DFT results

| compound | space group | theory | cell parameter a [Å] | cell parameter along the b axis [Å] | c-axis lattice parameter [Å] | crystallographic density Dx [g/cc] | mean nearest-neighbour distance [Å] | ∠(a, c) of the conventional cell [°] | measured |
|---|---|---|---|---|---|---|---|---|---|
| monoclinic ordered Zr0.5Ti0.5O2 | C2/m | PBEsol | 12.71 | 3.867 | 6.769 | 4.239 | 1.910 | 107.0 | Zr0.5Ti0.5O2 (orthorhombic, Pbcn): density = 5.06 g/cm³ |